Simulation summary

Crystal	Space group	Theory	Result
TaVMoRh	F-43m	RPA@r2SCAN	formation enthalpy -0.25 eV/atom
Hg<sub>3</sub>Cd<sub>2</sub>Se<sub>5</sub>	R3m, rhombohedral	MS-B86bl	cell volume per atom 29.8 Å^3/atom